DFT results

We ran DFT-HSE06 on an oxygen–indium divacancy (V(O)–V(In)) in monoclinic IGZO (InGaZnO4) [P2/m] (Ga and Zn ordered in rows, charge 0, spin 1/2, on the In site with 6 O at a mean 2.19 Å and the O site with 3 In and 1 Zn at a mean 2.12 Å, about Cs symmetry, nucleus: In with 6 O at 2.09 to 2.26 Å, 2.22 Å from the atom with the most spin, mean of 2 alike) and found that its quadrupole coupling eQVzz/h of ¹¹⁵In is 155 MHz, its field-gradient asymmetry η is 0.53, its net spin on the atom (in its Voronoi cell) is -0.005 electrons, its net s spin on the atom (in its PAW sphere) is -0.003 electrons and its net p spin on the atom (in its PAW sphere) is -0.005 electrons.

When the N–Ge complex (N(O)–Ge(In)) in bixbyite indium oxide (charge +3, spin 1/2, on the In site with 6 O at a mean 2.19 Å, about C1 symmetry, nucleus: In with 6 O at 2.11 to 2.33 Å, 3.19 Å from the atom with the most spin) is calculated with PBEsol on HSE06 geometries, the quadrupole coupling eQVzz/h of ¹¹⁵In is 225 MHz and the net spin on the atom (in its Voronoi cell) is 0.008 electrons.